Computed values

ωB97M-V//ωB97X-D3(BJ) run on gas-phase dissociation TiCp(OH)3⁺ → TiCp(OH)2⁺ + OH (remark: not checked against measurements) finished: E_diss at 0 K = 2.40 eV
ωB97M-V//ωB97X-D3(BJ) run on the gas-phase dissociation MoCl2I⁻ → MoCl2 + I⁻ (remark: not checked against measurements) finished: E_diss at 0 K = 2.31 eV
ωB97M-V//ωB97X-D3(BJ) run on gas-phase dissociation triaz⁻ → (CH3)2CHNNN + iPr⁻, parent molecule: the neutral radical of the 1,3-diisopropyltriazenido ligand (remark: not checked against measurements) finished: E_diss at 0 K = 2.86 eV
ωB97M-V//ωB97X-D3(BJ) run on gas-phase dissociation Mo(iPrCp)H2⁺ (rearranged) → Mo(iPrCp)H⁺ + H (remark: not checked against measurements; a ground state's spin is unsure) finished: E_diss at 0 K = 2.57 eV
ωB97M-V//ωB97X-D3(BJ) run on SSF⁺ formation from gaseous S2F2⁺ by neutral loss of F, parent molecule: disulfur difluoride (remark: not checked against measurements) finished: E_diss at 0 K = 2.17 eV
ωB97M-V//ωB97X-D3(BJ) run on RhF2 + NH2⁺ product channel in the gas-phase dissociation of RhF2(NH2)⁺ (remark: not checked against measurements; a ground state's spin is unsure) finished: E_diss at 0 K = 3.09 eV
ωB97M-V//ωB97X-D3(BJ) run on gas-phase dissociation MoO(acac)⁺ → Mo(acac) + O⁺, acac: acetylacetonato (remark: not checked against measurements; a ground state's spin is unsure) finished: E_diss at 0 K = 14.46 eV
ωB97M-V//ωB97X-D3(BJ) run on dissociation of rearranged Mo(O)HCl⁺ into MoOCl⁺ and H in the gas phase (remark: not checked against measurements) finished: E_diss at 0 K = 2.72 eV